Simulation summary

* CdZnGeO4 in Pmc21: DFT-r2SCAN (remark: doubtful) hole mass (harmonic mean over directions) 2.444 m_e
* orthorhombic SrCaNi₂C₂ in Fmmm: vdW-DF-cx energy of formation 0.04 eV/atom
* triclinic Zn₂PbSiSbP₃ in P1: r²SCAN+rVV10 volume 23.0 Å³/atom
* rhombohedral Be₃ZnS₃Te in R3m: DFT-PBEsol mean electron mass 0.35 m_e
* trigonal Mg₄CdZnO₆ in P3̄m1, -1.6% axial strain in the [0001] direction: M06-HF calculated smallest direct gap 11.79 eV
* RbAg2YCl6 in R-3: TM volume 30.3 Å³/atom
* ilmenite-type zinc metastannate in R3̄: G0W0+BSE refractive index at 589 nm with excitons 2.119
* cubic TiTaVRh in F4̄3m: DFT-PBEsol (remark: without LO-TO splitting) top optical phonon 258 cm-1